Task: estimate the DFT-r2SCAN result for an O atom (bonded to 1 In, 1 Ga and 1 Zn; 2.76 Å from the defect) at an O vacancy holding two H (charge 0; as two H on metals; the missing O was bonded to 1 In and 3 Zn; nearest metals Zn at 1.9 Å, In at 2.0 Å, Zn at 2.1 Å, Zn at 2.9 Å and Zn at 3.1 Å) in InGaZnO4 (amorphous, low density, 4.75 g/cm³) (remark: such values missed their lab check; a learned potential made the glass).
Answer: quadrupole coupling C_Q of ¹⁷O 4.73 MHz and field-gradient asymmetry η 0.77

Q: What does HSE06 on r²SCAN geometries give for an O atom (bonded to 3 In and 1 Ga; to 2 In and 1 Ga without the defect; 3.02 Å from the defect) at interstitial H (charge -1; as a hydroxyl; nearest metals In at 2.8 Å, In at 2.8 Å, In at 2.9 Å, In at 3.0 Å and In at 3.1 Å) in In-Ga-Zn oxide (amorphous, 2:1:1 metal atomic ratio) (remark: such values missed their lab check; a learned potential made the glass; it may ionize in a larger cell; metals trap two of the electrons, and in HSE06 such forms are almost never as stable as charge +1; includes a lasting rearrangement of the glass)?
A: The quadrupole coupling C_Q of ¹⁷O is -3.91 MHz.

Task: estimate the LAK on r²SCAN geometries result for an O atom (bonded to 4 In; 3.96 Å from the defect) at an O vacancy holding one H (charge -1; as H on metal; the missing O was bonded to 2 In, 1 Ga and 1 Zn; nearest metals Ga at 2.1 Å, In at 2.1 Å, Zn at 2.4 Å, In at 2.5 Å and In at 3.6 Å) in amorphous In-Ga-Zn oxide (In:Ga:Zn = 3:2:1) (remark: such values missed their lab check; a learned potential made the glass; metals trap two of the electrons, and in HSE06 such forms are almost never as stable as charge +1; includes a lasting rearrangement of the glass).
Answer: quadrupole coupling C_Q of ¹⁷O -1.98 MHz

Q: What does HSE06 on r²SCAN geometries give for an O atom (bonded to 1 In, 1 Ga and 1 Zn; 3.78 Å from the defect) at an O vacancy holding one H (charge -1; as H on metal; the missing O was bonded to 2 In, 1 Ga and 1 Zn; nearest metals In at 2.1 Å, Zn at 2.1 Å, Ga at 2.1 Å, In at 2.2 Å and Zn at 3.3 Å) in In-Ga-Zn oxide (amorphous, 2:1:3 metal atomic ratio) (remark: such values missed their lab check; a learned potential made the glass; metals trap two of the electrons, and in HSE06 such forms are almost never as stable as charge +1; includes a lasting rearrangement of the glass)?
A: The quadrupole coupling C_Q of ¹⁷O is 5.32 MHz.